Simulation summary

Q: What does r²SCAN give for TaSe4 [P4/mcc]?
A: The mean atomic volume is 22.9 Å³/atom.

Q: What does r²SCAN give for a Bi substitutional on Sn (Bi_{Sn}) (site 2 of 3) in Sn5Te7 [P-3m1] (sublattice concentration 1/15) (remark: doubtful: it includes the strain energy of another functional's geometry)?
A: The ΔE_sub is 0.02 eV.